r2SCAN+rVV10 gives a full inhibitor layer of acetylacetone (enol) (bound by Hacac + OH* → C5H7O2* + H2O) on wurtzite CoO(0001) with 5.7 bridging OH per nm² (a model of cobalt's native oxide) (1.40 nm² cell, 2.8 molecules per nm²) a mean length of the O-Co bonds to the surface of 2.08 Å, a mean Bader charge of a molecule's largest adsorbed fragment of -0.80 e and a change in the cell's dipole moment from the uninhibited surface (positive if its positive end points outward) of 1.07 e Å.